formula & symmetry & system & method & remark & result & experiment \\
\hline
Fe5Ga & Cmmm & - & DFT-LDA & - & density of states within about 0.2 eV of the Fermi level 1.077 states/eV per atom; spin polarisation near the Fermi level -15.79 %; largest spin moment on one atom 2.177 μB & - \\
CuAl2-type In2Cu & - & +3% shear strain between [001] and [100] & DFT (r2SCAN) & - & density of states within about 0.2 eV of the Fermi level 0.359 states/eV per atom; energy relative to the unstrained cell 0.860 meV/atom; shear stress 0.604 GPa & - \\
YGeS & P4/nmm & - & hybrid DFT (HSE06) & - & density of states within about 0.2 eV of the Fermi level 0.262 states/eV per atom & - \\
CdFe2SiP & I4mm & - & r2SCAN-L & doubtful: the average over energy may be far from the value at the Fermi level itself, and can even change the other way & density of states within about 0.2 eV of the Fermi level 0.837 states/eV per atom & - \\
C15 ZrCo2 & - & - & DFT (PBEsol) & - & density of states within about 0.2 eV of the Fermi level 1.238 states/eV per atom; shear modulus (Hill average) 97.08 GPa; Young's modulus (Hill average) 251.9 GPa; elastic constant C11 311.0 GPa; elastic constant C12 155.4 GPa; elastic constant C44 112.6 GPa & C11 = 233 GPa \\
Zr2RhNiCu2Al2 & P-4m2 & - & DFT-LDA & - & density of states within about 0.2 eV of the Fermi level 0.612 states/eV per atom & - \\
Ti3TaSi2 & Cmmm & - & DFT (PBEsol) & - & density of states within about 0.2 eV of the Fermi level 0.811 states/eV per atom; shear modulus (Hill average) 65.01 GPa; Young's modulus (Hill average) 171.4 GPa; Drude plasma energy (mean over directions) 3.398 eV; resistivity times mean free path, ρλ (mean over directions) 12.74 10⁻¹⁶ Ω m²; Poisson's ratio (Hill average) 0.318 & - \\
Sc4CS2 & Cmmm & - & hybrid DFT (HSE06) & - & density of states within about 0.2 eV of the Fermi level 0.369 states/eV per atom & - \\